Computed values

We ran PBEsol on r2SCAN geometries on B at an Ni site in a-Ni60Nb40 (mean of the per-site values) (remark: the same calculation in r2SCAN missed its lab check; a learned potential made the glass; some hops differ from the host atom's; only 2 sites gave a value; sites were chosen for an easy hop of the host's atom) and found that its E_a(vacancy hop) − E_a(Ni self-hop), from barrier difference minus vacancy binding is 0.07 eV.